1. CoNi$_3$Ge$_2$Si$_2$ (space group Pm, #6): PBE mean distance d$_{avg}$ of the 6 nearest atoms from the Co site 2.370 Å
2. CoNiO2 (space group C2/m): PBEsol mean distance d$_{avg}$ of the 6 nearest atoms from the Co site 2.069 Å